DFT results

r2SCAN+rVV10 with HSE06 band edges predicts that the cuprite Cu2O(110)/defect chalcopyrite ZnIn2Te4(100) heterojunction has an Ev(film) - Ev(substrate) of -0.562 eV and an Ec(film) - Ec(substrate) of -0.0559 eV.
r2SCAN+rVV10 with HSE06 band edges gives Fm-3m NaF(100) on P42/nmc HgI2(001) an Ev(film) - Ev(substrate) of -2.36 eV and an Ec(film) - Ec(substrate) of 4.70 eV.
r2SCAN+rVV10 with HSE06 band edges gives the zinc-blende ZnTe(110)/tetragonal LaCuOSe(100) heterojunction an Ev(film) - Ev(substrate) of -0.244 eV and an Ec(film) - Ec(substrate) of -0.834 eV.
r2SCAN gives Ta2Be3Ge [P63/mmc] a volume of 12 Å³ per atom.
r2SCAN gives ZnGa2GeP4 [I-4] a total magnetic moment per atom of 0.0 μB/atom.
r2SCAN+rVV10 gives orthorhombic MoP2(111) grown on cubic CaS(100), lattice match 2 a shortest distance across the interface of 2.68 Å and an interface dipole of 1.30 eV.
r2SCAN+rVV10 with HSE06 band edges gives Fm-3m MgO(100) on P63/mmc SrCuAs(10-10) an Ev(film) - Ev(substrate) of -3.81 eV and an Ec(film) - Ec(substrate) of 2.36 eV.
r2SCAN+rVV10 with HSE06 band edges gives the trigonal HfSe2(0001)/hexagonal ZnS(0001)A heterojunction an Ev(film) - Ev(substrate) of 0.858 eV and an Ec(film) - Ec(substrate) of -1.58 eV.
r2SCAN+rVV10 predicts that orthorhombic CaTiO3(100) grown on orthorhombic Si2N2O(110) has a work of separation (WoS) of 1.56 J m-2, a shortest distance across the interface of 1.67 Å and an interface dipole of -1.12 eV.
PBEsol gives Y3BiTa2O12 [P2/c] a volume of 12 Å³ per atom.
r2SCAN+rVV10 with HSE06 band edges predicts that the TiO2(112) (I41/amd)/tetragonal K2HgO2(001) heterojunction, lattice match 2 has an Ev(film) - Ev(substrate) of -2.71 eV and an Ec(film) - Ec(substrate) of -2.41 eV.
r2SCAN+rVV10 predicts that hexagonal TaS2(0001) grown on orthorhombic NiGe(001) has a work of separation (WoS) of 1.13 J m-2, a shortest distance across the interface of 2.32 Å and a V_CPD of 1.48 eV.
r2SCAN+rVV10 gives hexagonal Nb5N6(0001) grown on cubic InAs(111)A (remark: this method failed a lab check: work of separation) a work of separation (WoS) of 1.56 J m-2.
r2SCAN+rVV10 predicts that Fm-3m Al(100) on Fd-3m MgAl2O4(100), fit 2 has a shortest distance across the interface of 1.76 Å.
a dielectric-dependent hybrid with spin–orbit coupling predicts that NaSbO3/LaAlO3 (substrate: NdGaO3(001)) (remark: this method failed a lab check: barrier for electrons) has an Ec(second layer) - Ec(first layer) of 2.76 eV.
HSE06 with spin–orbit coupling gives In0.875Ga0.125As/In0.5Al0.5As0.25P0.75 on In0.625Al0.375As(001) an Ec(second layer) - Ec(first layer) of 0.888 eV, an Ev(first layer) - Ev(second layer) of 0.500 eV, a calculated bandgap of the first layer of 0.362 eV and a calculated bandgap of the second layer of 1.75 eV.
r2SCAN+rVV10 predicts that cubic BeSe(110) grown on post-perovskite CaPtO3(001), lattice match 2 has a shortest distance across the interface of 1.46 Å.
r2SCAN+rVV10 gives Pbam Ru5Si3(110) on P-3m1 CaI2(0001) (remark: this method failed a lab check: work of separation) a work of separation (WoS) of 0.477 J m-2.
r2SCAN+rVV10 with HSE06 band edges gives Fm-3m CaS(100) on R-3m Ba2NF(10-14) an Ev(film) - Ev(substrate) of -0.576 eV and an Ec(film) - Ec(substrate) of 0.980 eV.
r2SCAN+rVV10 with HSE06 band edges gives Fm-3m YP(100) on Pnma SrSnO3(010) (remark: this method failed a lab check: a barrier's change between two metals on one substrate) a ΦBn of -0.163 eV and a ΦBp of 3.74 eV.
r2SCAN predicts that the (111) surface of V5B6 [Cmmm] has an electron work function of 4.6 eV.
r2SCAN+rVV10 gives NaCl-type NdTe(100) grown on hexagonal AlN(10-10) a shortest distance across the interface of 2.55 Å and an interface dipole of -0.391 eV.
r2SCAN+rVV10 gives Fm-3m NbC(100) on Fm-3m TiC(100) a work of separation (WoS) of 4.12 J m-2, a shortest distance across the interface of 2.17 Å and a V_CPD of -0.771 eV.
r2SCAN+rVV10 with HSE06 band edges gives P42/nmc HfO2(001) on Fd-3m ZnGa2O4(100) an Ev(film) - Ev(substrate) of 0.0406 eV and an Ec(film) - Ec(substrate) of 1.93 eV.
r2SCAN+rVV10 predicts that cubic CaF2(111) grown on tetragonal AgAuF4(112) has a work of separation (WoS) of 0.632 J m-2, a shortest distance across the interface of 2.29 Å and an interface dipole of -0.934 eV.
r2SCAN+rVV10 with HSE06 band edges gives the rhombohedral MgTiO3(0001)/hexagonal MoS2(0001) heterojunction an Ev(film) - Ev(substrate) of -0.177 eV and an Ec(film) - Ec(substrate) of 3.64 eV.
r2SCAN predicts that Pt2Ge on Ga2AsSb(110) has an areal energy density of the interface of 0.0823 J m-2.
r2SCAN predicts that the (320) ordered In0.5Al0.5N surface [Pna21] has a γ_surf of 1.9 J m-2.
r2SCAN predicts that a solid solution of gallium in copper has a rate of change of γSF with solute content of -4.34 mJ/m² per at.%, a stacking fault energy (SFE) of the pure host of 51.1 mJ/m² and a solute misfit volume of 2.93 Å3.
r2SCAN+rVV10 with HSE06 band edges predicts that P42/mnm TiO2(110) on Imma SiB3(100) has an Ev(film) - Ev(substrate) of -2.19 eV and an Ec(film) - Ec(substrate) of -1.00 eV.
r2SCAN+rVV10 predicts that cubic Pd13Te3(100) grown on orthorhombic Rb2P3(011) has a shortest distance across the interface of 2.25 Å and an interface dipole of 2.90 eV.
r2SCAN+rVV10 gives hexagonal Mg(0001) grown on L21 Co2FeAl(110), lattice match 2 a work of separation (WoS) of 2.38 J m-2, a shortest distance across the interface of 2.48 Å and a V_CPD of -1.01 eV.